First-principles data

an optimally tuned hybrid (PBE-based) gives In1 O6 Te1 Tl1 in P321 a tuned short-range Fock exchange fraction α of 22.8 % and a Wannier function spread (tuning orbital) of 0.93 Å².